With MACE-MPA-0 (machine-learned potential), we obtain for palladium incorporated on the platinum sublattice (Pd_Pt) in CoPt2 (I4/mmm) (1-in-18 replacement) a substitution energy E_sub of 0.1 eV.

With PBEsol, we obtain for Bi substituting for Mg in MgCN2 (R-3m) (1 in 8) a substitution energy E_sub of 6.0 eV.

Calculations on palladium incorporated on the platinum sublattice (Pd_Pt) (next to 8 Fe and 4 Pt) in Fe5Pt3 (Cmmm) (1-in-12 replacement) with SevenNet-l3i5 (machine-learned potential) (remark: doubtful: it relaxed to a cell whose proportions differ from the given one's by over 8%) yield a substitution energy E_sub of 0.3 eV.

With PBEsol, we obtain for manganese incorporated on the copper sublattice (Mn_Cu) in IrCuAl6 (P4/mmm) (1-in-4 replacement) a substitution energy E_sub of -0.4 eV.

Calculations on beryllium incorporated on the aluminum sublattice (Be_Al) (site 2 of 2) in D022 NbAl3 (1-in-27 replacement) with r²SCAN+rVV10 yield a substitution energy E_sub of 0.9 eV.

With PBEsol, we obtain for Ta substituting for Cr (site 3 of 3) in Ba5Cr5O14 (P-3m1) (1 in 5) (remark: not the ground state) a substitution energy E_sub of -2.2 eV.

With r2SCAN, we obtain for lithium incorporated on the copper sublattice (Li_Cu) (4-fold site) in Sr2AgCu3As4 (C222) (1-in-9 replacement) a substitution energy E_sub of -1.3 eV.

With r2SCAN, we obtain for Mg substituting for Zn in BaSr2Zn (C2/m) (1 in 8) a substitution energy E_sub of 0.4 eV.

Calculations on zinc incorporated on the cadmium sublattice (Zn_Cd) in Cs3CdBr5 (I4/mcm) (1-in-4 replacement) with TM (remark: doubtful: it includes the strain energy of another functional's geometry) yield a substitution energy E_sub of -0.2 eV.

Calculations on nickel incorporated on the platinum sublattice (Ni_Pt) in La2PtAuZn4 (Amm2) (1-in-4 replacement) with PBEsol yield a substitution energy E_sub of 1.4 eV.

Calculations on nickel incorporated on the aluminum sublattice (Ni_Al) in 3R-CuAlO2 (1-in-7 replacement) with PBEsol yield a substitution energy E_sub of 5.6 eV.

With BEEF-vdW, we obtain for lanthanum incorporated on the barium sublattice (La_Ba) (next to 2 Ga and 6 Pt) in Ba3Pt3Ga (P-1) (1-in-12 replacement) (remark: doubtful: it includes the strain energy of another functional's geometry) a substitution energy E_sub of -0.4 eV.

Calculations on Br substituting for O (site 2 of 4) in InCuGa2O4 (P-1) (1 in 16) with PBEsol yield a substitution energy E_sub of 2.2 eV.

Calculations on arsenic incorporated on the oxygen sublattice (As_O) in BaAlBO3F2 (P-62c) (1-in-18 replacement) with MACE-MPA-0+D3(BJ) (machine-learned potential) yield a substitution energy E_sub of 8.2 eV.

Calculations on hafnium incorporated on the scandium sublattice (Hf_Sc) (next to 12 Co, 1 Sc and 3 Zr) in Sc3ZrCo8 (R3m) (1-in-9 replacement) with PBEsol yield a substitution energy E_sub of -0.1 eV.

Calculations on Zn substituting for Al (next to 6 Al, 2 Fe and 4 La) in LaFeAl4 (Pmma) (1 in 16) with HSE06 yield a substitution energy E_sub of 0.7 eV.

Calculations on Sb substituting for Al in AgAlS2 (P3m1) (1 in 9) with MACE-MPA-0 (machine-learned potential) yield a substitution energy E_sub of 2.4 eV.

With OFR2, we obtain for potassium incorporated on the cesium sublattice (K_Cs) in Cs2SbOF5 (I4mm) (1-in-8 replacement) (remark: doubtful: it includes the strain energy of another functional's geometry) a substitution energy E_sub of 0.3 eV.

With r2SCAN, we obtain for Al substituting for Nb (6-fold site) in Nb3B2 (P4/mbm) (1 in 18) a substitution energy E_sub of 2.4 eV.

With MACE-MPA-0 (machine-learned potential), we obtain for bismuth incorporated on the magnesium sublattice (Bi_Mg) (site 1 of 3) in modified spinel Mg2SiO4 (1-in-8 replacement) a substitution energy E_sub of 6.6 eV.

With HSE06, we obtain for gallium incorporated on the indium sublattice (Ga_In) in BaAu2InBi (I-4m2) (1-in-5 replacement) a substitution energy E_sub of 0.2 eV.

Calculations on hafnium incorporated on the niobium sublattice (Hf_Nb) in Zr4NbAu3 (P4/mmm) (1-in-4 replacement) with HSE06 yield a substitution energy E_sub of -0.2 eV.

Calculations on indium incorporated on the ruthenium sublattice (In_Ru) in RuCoNi2Al4 (P4/mmm) (1-in-4 replacement) with SevenNet-0 (machine-learned potential) yield a substitution energy E_sub of 2.4 eV.

Calculations on Cd substituting for Mo in D019 MoCo3 (P63/mmc) (1 in 6) with PBEsol yield a substitution energy E_sub of 2.3 eV.